Formula & Space group & Case & Theory & Remark & Result \\
\hline
beta-Ga2O3 & C2/m & S on O's site next to interstitial H, on the O site with 3 Ga neighbours at a mean 1.91 Å, net spin 0 μB at charge +3 and 1 μB at charge +2 & HSE & a lower electronic state was found; one charge is never the lowest (negative U); the pair isn't bound at some charges; such values missed their lab check & reorganization energy in charge state +3, from the optimized geometry of charge state +2 2.86 eV \\
β-Si$_{3}$N$_{4}$ & - & C substitutional on Si, net spin 0 μB at charge 0 and 1 μB at charge -1 & r²SCAN & one charge is never the lowest (negative U); such values missed their lab check & reorganization energy in charge state 0, from the optimized geometry of charge state -1 1.49 eV; Huang–Rhys factor in charge state 0, starting from the geometry of charge state -1 20; energy of the effective phonon mode at charge 0, 1D configuration coordinate for the 0/-1 transition 70 meV; energy of the effective phonon mode at charge -1, 1D configuration coordinate for the 0/-1 transition 42 meV; 0 K emission peak width (FWHM) for capture of a VBM hole by the -1 charge state 0.48 eV \\
HfSiO4 & I41/amd & Ge on Hf's site, net spin 1 μB at charge -1 and 0 μB at charge -2 & DD-r2SCAN & one charge is never the lowest (negative U); such values missed their lab check & reorganization energy in charge state -1, from the optimized geometry of charge state -2 1.47 eV; Huang–Rhys factor in charge state -1, starting from the geometry of charge state -2 37; energy of the effective phonon mode at charge -1, 1D configuration coordinate for the -1/-2 transition 34 meV; reorganization energy in charge state -2, from the optimized geometry of charge state -1 1.70 eV; Huang–Rhys factor in charge state -2, starting from the geometry of charge state -1 58; energy of the effective phonon mode at charge -2, 1D configuration coordinate for the -1/-2 transition 25 meV \\
AlAs & - & Al-on-As antisite, net spin 3 μB at charge +1 and 2 μB at charge 0 & r²SCAN & such values missed their lab check & reorganization energy in charge state +1, from the optimized geometry of charge state 0 0.26 eV; Huang–Rhys factor in charge state +1, starting from the geometry of charge state 0 14; energy of the effective phonon mode at charge +1, 1D configuration coordinate for the +1/0 transition 17 meV; reorganization energy in charge state 0, from the optimized geometry of charge state +1 0.27 eV; Huang–Rhys factor in charge state 0, starting from the geometry of charge state +1 15; energy of the effective phonon mode at charge 0, 1D configuration coordinate for the +1/0 transition 17 meV \\